{"compound": "Pt3LaSb(1 0 0)", "space_group": "I4mm, no. 107", "system": "slab thickness = 6.2 Å", "method": "PET-OMat-S (machine-learned potential)", "surface energy σ [J m⁻²]": 0.8}
{"compound": "ZnAgAu2(1 1 0)", "space_group": "P4/mmm, no. 123", "system": "slab thickness = 8.3 Å", "method": "r2SCAN+SOC", "surface energy σ [J m⁻²]": 1.0}
{"compound": "ZnCd2Te3(1 0 0)", "space_group": "C2, no. 5", "system": "slab thickness = 13.5 Å", "method": "r2SCAN+D4", "surface energy σ [J m⁻²]": 0.4}
{"compound": "Cs2BiF6", "space_group": "P-3m1", "system": "(10-10) surface, 11.2 Å film", "method": "PBEsol", "surface energy σ [J m⁻²]": 0.1}
{"compound": "Sn2AgLa2(1 0 0)", "space_group": "P4/mbm, no. 127", "system": "slab thickness = 15.2 Å", "method": "r2SCAN+SOC", "remark": "doubtful: it includes the strain energy of another functional's geometry", "surface energy σ [J m⁻²]": 0.9}
{"compound": "Cr8Mo(1 0 1)", "space_group": "I4/mmm, no. 139", "system": "slab thickness = 5.4 Å", "method": "LDA", "remark": "doubtful: it includes the strain energy of another functional's geometry", "surface energy σ [J m⁻²]": 4.0}
{"compound": "Au3V(1 0 0)", "space_group": "P4/nmm, no. 129", "system": "slab thickness = 9.3 Å", "method": "HSE06", "remark": "doubtful: it includes the strain energy of another functional's geometry", "surface energy σ [J m⁻²]": 1.1}
{"compound": "potassium dichloroiodate(0 0 1)", "space_group": "C2/c, no. 15", "system": "slab thickness = 17.3 Å", "method": "SevenNet-l3i5 (machine-learned potential)", "surface energy σ [J m⁻²]": 0.1}
{"compound": "Cu2Au(1 1 0)", "space_group": "I4/mmm, no. 139", "system": "slab thickness = 8.6 Å", "method": "WC", "remark": "doubtful: it includes the strain energy of another functional's geometry", "surface energy σ [J m⁻²]": 1.6}
{"compound": "NiO2F(1 1 0)", "space_group": "C222_1, no. 20", "system": "slab thickness = 7.9 Å", "method": "r²SCAN", "remark": "doubtful: the reference from which the result counts may be unsound", "surface energy σ [J m⁻²]": 0.2}
{"compound": "SnCdPbTe3(0 1 0)", "space_group": "Imm2, no. 44", "system": "slab thickness = 6.3 Å", "method": "HSE06", "remark": "doubtful: it includes the strain energy of another functional's geometry", "surface energy σ [J m⁻²]": 0.1}
{"compound": "CrTi5(1 0 0)", "space_group": "Cmmm, no. 65", "system": "slab thickness = 8.9 Å", "method": "r²SCAN", "surface energy σ [J m⁻²]": 2.0}
{"compound": "GaNbO4", "space_group": "P2/c", "system": "(001) surface, 9.9 Å film", "method": "HSE06", "surface energy σ [J m⁻²]": 1.3}
{"compound": "PdCo2Si2(1 0 0)", "space_group": "P4/mbm, no. 127", "system": "slab thickness = 6.6 Å", "method": "HSE06", "remark": "doubtful: it includes the strain energy of another functional's geometry", "surface energy σ [J m⁻²]": 1.4}
{"compound": "Co5Cr(0 1 0)", "space_group": "Amm2, no. 38", "system": "slab thickness = 7.4 Å", "method": "PBEsol", "remark": "doubtful: the cells may be in different spin or electronic states, so their differences needn't come from the stated change", "surface energy σ [J m⁻²]": 3.2}
{"compound": "ordered W0.75Mo0.25N(0 1 0)", "space_group": "Pmn2_1, no. 31", "system": "slab thickness = 11.4 Å", "method": "HSE06", "remark": "doubtful: it includes the strain energy of another functional's geometry", "surface energy σ [J m⁻²]": 1.8}
{"compound": "copper disulfide(10-10)", "space_group": "R-3m, no. 166", "system": "slab thickness = 8.4 Å", "method": "HSE06", "remark": "doubtful: it includes the strain energy of another functional's geometry", "surface energy σ [J m⁻²]": 0.2}
{"compound": "NiCu3", "space_group": "Pmmn", "system": "(001) surface, 17.2 Å film", "method": "r2SCAN+rVV10", "surface energy σ [J m⁻²]": 2.0}
{"compound": "CrMn2CGe(1 0 0)", "space_group": "I4/mcm, no. 140", "system": "slab thickness = 7.8 Å", "method": "r²SCAN", "remark": "doubtful: it includes the strain energy of another functional's geometry", "surface energy σ [J m⁻²]": 1.5}
{"compound": "ZnKSb(11-20)", "space_group": "P-6m2, no. 187", "system": "slab thickness = 9.0 Å", "method": "r²SCAN", "surface energy σ [J m⁻²]": 0.5}
{"compound": "Ta3TiC2Sn2(11-20)", "space_group": "P3m1, no. 156", "system": "slab thickness = 4.8 Å", "method": "PET-OMat-S (machine-learned potential)", "surface energy σ [J m⁻²]": 1.9}
{"compound": "ordered InP0.8As0.2(11-20)", "space_group": "R-3m, no. 166", "system": "slab thickness = 7.7 Å", "method": "r²SCAN", "surface energy σ [J m⁻²]": 0.6}
{"compound": "Sc4HfCu5", "space_group": "P4/mmm", "system": "(101) surface, 9.4 Å film", "method": "HSE06", "remark": "doubtful: it includes the strain energy of another functional's geometry", "surface energy σ [J m⁻²]": 1.8}
{"compound": "Ru2Cr(0 0 1)", "space_group": "C2/m, no. 12", "system": "slab thickness = 18.1 Å", "method": "BEEF-vdW", "remark": "doubtful: it includes the strain energy of another functional's geometry", "surface energy σ [J m⁻²]": 3.0}
{"compound": "LaNiCuAl2", "space_group": "P4/nmm", "system": "(100) surface, 8.4 Å film", "method": "optB86b-vdW", "remark": "doubtful: it includes the strain energy of another functional's geometry", "surface energy σ [J m⁻²]": 1.4}
{"compound": "AlSc4YN6(1 0 0)", "space_group": "C2/m, no. 12", "system": "slab thickness = 9.5 Å", "method": "LDA", "remark": "doubtful: it includes the strain energy of another functional's geometry", "surface energy σ [J m⁻²]": 2.9}
{"compound": "Co6Ti7(10-11)", "space_group": "R-3m, no. 166", "system": "slab thickness = 12.5 Å", "method": "MACE-MPA-0 (machine-learned potential)", "surface energy σ [J m⁻²]": 2.3}
{"compound": "AlCo2Mo(1 1 0)", "space_group": "P4/mmm, no. 123", "system": "slab thickness = 7.6 Å", "method": "HSE06", "remark": "doubtful: it includes the strain energy of another functional's geometry", "surface energy σ [J m⁻²]": 3.0}
{"compound": "Sr3Cd2P4", "space_group": "C2/m", "system": "(010) surface, 4.3 Å film", "method": "PBEsol", "surface energy σ [J m⁻²]": 0.8}
{"compound": "GeSi3C3Sn", "space_group": "Amm2", "system": "(010) surface, 17.2 Å film", "method": "PET-OMat-S (machine-learned potential)", "surface energy σ [J m⁻²]": 1.2}
{"compound": "V7Ge", "space_group": "I4/mmm", "system": "(100) surface, 10.5 Å film", "method": "HSE06", "remark": "doubtful: it includes the strain energy of another functional's geometry", "surface energy σ [J m⁻²]": 2.6}
{"compound": "AlZnSrBa(11-20)", "space_group": "R3m, no. 160", "system": "slab thickness = 4.5 Å", "method": "PBEsol", "surface energy σ [J m⁻²]": 0.6}